Q: What does rev-vdW-DF2 give for an ordered monolayer of the alkyne C8H6 (R-C≡CH → RCC* + ½ H2, R = phenyl) on Al(111) (clean surface) (coverage 3.63 molecules nm⁻², 1 per surface cell) (remark: this kind of calculation missed its lab check)?
A: The monolayer thickness (from the uncoated surface's top atom to the molecules', not counting H) is 5.8 Å.

Task: estimate the rev-vdW-DF2 result for an ordered monolayer of C6H6O (R-OH → RO* + ½ H2, R = phenyl) on clean RuAl(110) (coverage 3.19 molecules nm⁻², 2 per surface cell) (remark: this kind of calculation missed its lab check; r2SCAN+rVV10's magnetism here may be an artefact; a ring has leant over, and binds through its carbons).
Answer: monolayer thickness (from the uncoated surface's top atom to the molecules', not counting H) 3.9 Å

Q: What does rev-vdW-DF2 give for an ordered monolayer of the phosphonic acid C4H11O3P (R-PO(OH)2 → RPO3H* + ½ H2, R = butyl) on clean TiC(100) (coverage 3.06 molecules nm⁻², 2 per surface cell) (remark: this kind of calculation missed its lab check)?
A: The monolayer thickness (from the uncoated surface's top atom to the molecules', not counting H) is 5.7 Å.

Q: What does rev-vdW-DF2 give for an ordered monolayer of the thiol C11H25NS (R-SH → RS* + H*, R = 11-aminoundecyl, H* on a surface anion) on bare anatase TiO2(101) (3.45 molecules per nm², 2 per cell) (remark: this kind of calculation missed its lab check; protons moved, so the layer isn't quite the equation's product)?
A: The monolayer thickness (from the uncoated surface's top atom to the molecules', not counting H) is 11.4 Å.

Task: estimate the rev-vdW-DF2 result for an ordered monolayer of the carboxylic acid C12H25NO2 (R-COOH → RCOO* + H*, R = 11-aminoundecyl, H* on a surface anion) on bare monoclinic ZrO2(-111) substrate (coverage 2.25 molecules nm⁻², 1 per surface cell) (remark: this kind of calculation missed its lab check).
Answer: monolayer thickness (from the uncoated surface's top atom to the molecules', not counting H) 7.2 Å

Q: What does rev-vdW-DF2 give for an ordered monolayer of C6H6O (R-OH → RO* + ½ H2, R = phenyl) on Ag(111) (clean surface) (coverage 3.97 molecules nm⁻², 2 per surface cell) (remark: this kind of calculation missed its lab check)?
A: The monolayer thickness (from the uncoated surface's top atom to the molecules', not counting H) is 4.9 Å.

Task: estimate the rev-vdW-DF2 result for an ordered monolayer of the silanetriol C12H28O3Si (O-H* + R-Si(OH)3 → O-Si(OH)2R* + H2O, R = dodecyl) on hydroxylated rutile SnO2(110), with 4.7 terminal OH and 4.7 bridging OH per nm² (4.66 molecules per nm², 2 per cell) (remark: this kind of calculation missed its lab check; sensitive to the slab's thickness; the silanes aren't cross-linked; includes a rearrangement of the surface).
Answer: monolayer thickness (from the uncoated surface's top atom to the molecules', not counting H) 15.0 Å

Q: What does rev-vdW-DF2 give for an ordered monolayer of the carboxylic acid C8H8O2 (R-COOH → RCOO* + ½ H2, R = benzyl) on bare Cu(111) (5.21 molecules per nm², 2 per cell) (remark: this kind of calculation missed its lab check)?
A: The monolayer thickness (from the uncoated surface's top atom to the molecules', not counting H) is 7.5 Å.

Task: estimate the rev-vdW-DF2 result for an ordered monolayer of the carboxylic acid C5H10O2 (R-COOH → RCOO* + ½ H2, R = butyl) on Ru(10-10) (clean surface) (coverage 3.49 molecules nm⁻², 2 per surface cell) (remark: this kind of calculation missed its lab check).
Answer: monolayer thickness (from the uncoated surface's top atom to the molecules', not counting H) 5.4 Å